First-principles data

SiO2 (Ima2), (001) biaxial strain, ε = +0.8% by WC => mean electron mass 0.61 electron masses [expt.: SiO2 (amorphous): electron mass 0.5 m_e (film, tunnelling effective mass, thermally grown thin oxide, Fowler-Nordheim tunnelling)]
GeSiN2O (Cm), +2% (001) biaxial strain, out-of-plane dimension fixed by DFT-PBEsol => mean electron mass 0.44 electron masses
zircon VLuO4, [001] axis strained uniaxially by +3% by DFT (r2SCAN) => mean electron mass 1.19 electron masses
Al3Sc2YN6 (C2/m), (001) biaxial strain, ε = -1% by DFT (LDA) => mean electron mass 0.34 electron masses
CdRbF3 (Pm-3m), cell parameters taken from CsCdF3 by DFT-PBEsol => mean electron mass 0.42 electron masses
ordered W0.75Mo0.25O3 (Amm2), +2.4% axial strain along [010] at fixed cross-section by DFT (r2SCAN) (remark: doubtful) => mean electron mass 0.27 electron masses
Ti2La3N3O4 (I-4m2), [001] axis strained uniaxially by -1.5% by DFT-PBE => mean electron mass 0.42 electron masses
GaAlP2 (P-4m2), -2.4% biaxial strain in the (100) plane, other dimensions held by DFT-PBEsol => mean electron mass 0.33 electron masses
SnGeSi2O8 (Immm) by DFT-PBE => mean electron mass 0.31 electron masses
Ti2ZrHfO8 (Pmmm), +2% (001) biaxial strain, out-of-plane dimension fixed by DFT (r2SCAN) (remark: doubtful) => mean electron mass 1.10 electron masses
Sr2H3NO6 (P-62m) by DFT (r2SCAN) => mean electron mass 2.48 electron masses
GaScGeSiO7 (P1), -3% (001) biaxial strain, out-of-plane dimension fixed by DFT-PBEsol => mean electron mass 0.46 electron masses
ordered PtSe0.25S1.75, nanosheet by DFT-PBE => mean electron mass 0.88 electron masses
BaCl2 (P-62m), -1.5% axial strain along [11-20] at fixed cross-section by DFT-PBEsol => mean electron mass 0.59 electron masses
ordered HfS1.6Se0.4 (P-3m1) by DFT-PBEsol => mean electron mass 0.50 electron masses
Hf2YKO6 (Amm2), cell parameters taken from KLaHf2O6 by RPBE => mean electron mass 1.22 electron masses
Cd3SeTe2 (Imm2), applied [010]–[100] shear of +1.2% by DFT (LDA) => mean electron mass 0.05 electron masses
AlIn2Cu3O6 (C2/m), under 6 GPa by AM05 => mean electron mass 0.48 electron masses
ordered Hg0.5Zn0.5S (P63mc) by DFT-PBE => mean electron mass 0.07 electron masses
Ga7P4As2Sb (Cm) by DFT-PBE (remark: doubtful) => mean electron mass 0.07 electron masses
GaIn3Sc3N7 (R3m), (0001) biaxial strain, ε = +0.75% by DFT-PBEsol => mean electron mass 0.31 electron masses
ZrHf3S4Se4 (P3m1), (0001) biaxial strain, ε = +0.8% by PBE+D3(BJ) => mean electron mass 0.54 electron masses
ordered Mg0.5Zn0.5O (P3m1), (0001) biaxial strain, ε = +1.6% by DFT-PBEsol => mean electron mass 0.25 electron masses
ordered Ge2.5Si0.5N4 (Pm), [010] axis strained uniaxially by -0.5% by DFT (LDA) => mean electron mass 0.32 electron masses
ordered Sn0.5Si0.5O2 (P21), +3% (001) biaxial strain, out-of-plane dimension fixed by DFT-PBEsol => mean electron mass 0.61 electron masses
SnSSe, sheet by DFT (r2SCAN) => mean electron mass 0.34 electron masses
BiCuSbCl (P3m1), under 2 GPa by DFT (LDA) (remark: doubtful) => mean electron mass 0.47 electron masses
Cr2LaBO6 (R32) by DFT-PBE (remark: not the ground state; doubtful) => mean electron mass 2.67 electron masses
SnMg2SiN4 (I-4), [001] axis strained uniaxially by -0.8% by DFT-PBE => mean electron mass 0.25 electron masses
SnGe2N4 (Imma), (001) biaxial strain, ε = -1% by DFT-PBE => mean electron mass 0.17 electron masses
ordered GaP0.5As0.5 (P3m1) by DFT (r2SCAN) => mean electron mass 0.14 electron masses
Ge2ZrSnO6 (P4/mmm) by DFT-PBEsol => mean electron mass 0.29 electron masses